First-principles data

formula & system & functional & remark & result \\
\hline
amorphous Si3N4 with 4.3 NH2 and 4.3 NH per nm² & reaction N-H* + SiH2(NEt2)2 → N-SiH(NEt2)2* + H2 (SiH2(NEt2)2 = bis(diethylamino)silane), 2.33 nm² cell, gas at 10 Pa & transition-state theory on r2SCAN+rVV10 & this method missed its lab check on sticking probabilities; its edge-sharing tetrahedra may be unusually reactive; one patch of a glass that a learned potential made; the slab has a lower form; with estimated vibrations & log10 of the net rate per site in s⁻¹ at 150 °C, ignoring competing reactions -9.2; log10 of the net rate per site in s⁻¹ at 250 °C, ignoring competing reactions -8.0; log10 of the net rate per site in s⁻¹ at 350 °C, ignoring competing reactions -7.1; log10 of the net rate per site in s⁻¹ at 450 °C, ignoring competing reactions -6.5 \\
rearranged form of bare monoclinic HfO2(001) & surface unit cell of 1.05 nm² & HSE06//r2SCAN+rVV10 & - & energy of the highest occupied electronic state in the slab's upper half, with the vacuum level at zero -8.83 eV; local LUMO energy in the slab's upper half (vacuum level as zero) -2.92 eV \\